First-principles data

Compound  Space group  Functional  n-type DOS effective mass [m0]  Conduction band effective density of states N$_c$ at room temperature [cm⁻³]  ΔE to next CB (same spin) [eV]  Effective hole mass [m0]  Density-of-states mass m$_d$* for holes [m0]  N$_v$ at room temperature [cm⁻³]
CmSi$_3$N$_5$  P2$_1$2$_1$2$_1$  r²SCAN  22  2.6e+21  0.00  3.4  3.4  1.6e+20